* monoclinic MgCdSeTe (Cc), (010) surface plane, 13.2 Å film: DFT (LDA) valence band maximum below the vacuum level 5.9 eV
* orthorhombic Sn2Se3 (tin sesquiselenide) (Pnma), (001) surface plane, 7.1 Å film: r2SCAN+rVV10 valence band maximum below the vacuum level 5.7 eV
* monoclinic MgLu2TiO6 (P21/c), (010) surface plane, 5.5 Å film: SOGGA valence band maximum below the vacuum level 5.7 eV
* hexagonal Li2Ba2SbBi (P-6m2), (11-20) surface plane, 7.4 Å film: r2SCAN+D4 valence band maximum below the vacuum level 3.4 eV
* monoclinic FeAsSe (P21/c), (010) surface plane, 11.6 Å film: HISS valence band maximum below the vacuum level 5.0 eV
* rhombohedral Te2Se (R3m), 2D form, 2 layers: r2SCAN+D4 (remark: doubtful) valence band maximum below the vacuum level 5.9 eV
* MgHg4Te5 (R3m), (010) surface, 9.2 Å film: DFT-PBEsol valence band maximum below the vacuum level 5.1 eV
* rhombohedral Cu2SnCl6 (R3), 2D form, 1 layer: TASK valence band maximum below the vacuum level 5.7 eV
* rhombohedral In3GaP2Sb2 (R3m), (11-20) surface plane, 8.6 Å film: DFT (LDA) valence band maximum below the vacuum level 5.0 eV
* monoclinic ordered Sb2Se0.5Te2.5 (P2/m), 2D form, 2 layers: r2SCAN+rVV10 valence band maximum below the vacuum level 4.9 eV
* GeSi5 (P21/m), (010) surface, 7.7 Å film, hydrogen-capped: DFT-HSE06 valence band maximum below the vacuum level 5.1 eV
* orthorhombic Ac4CoCl5 (Immm), (100) surface plane, 4.0 Å film: DFT-r2SCAN valence band maximum below the vacuum level 2.6 eV